DFT results

1. RbScIn2Cl6 in R3, neutral vacant Rb site, simulation box of 40 atoms: HSE06 calculated largest eigenvalue gap in the neighborhood of the Fermi level 1.715 eV, calculated occupied-unoccupied gap 0.957 eV, net spin magnetic moment per cell 1 μB, largest local spin magnetic moment μ_spin 0.403 μB
2. Zr3Ge3N8 in Imm2, neutral Ge vacancy (5-fold site), 28-atom cell: DD-r²SCANH calculated largest eigenvalue gap in the neighborhood of the Fermi level 2.192 eV, calculated occupied-unoccupied gap 2.192 eV
3. Mg2Mo3O8 in P6_3mc, Sn at the Mo position, substituted fraction x = 1/6: r²SCAN+rVV10 (remark: doubtful: a label or description may not fit the structure that was computed) calculated largest eigenvalue gap in the neighborhood of the Fermi level 0.355 eV, calculated occupied-unoccupied gap 0.355 eV
4. ScInGaN3 in Cc, neutral Sc vacancy, 36-atom cell: r²SCAN+rVV10 calculated largest eigenvalue gap in the neighborhood of the Fermi level 0.778 eV, calculated occupied-unoccupied gap 0.410 eV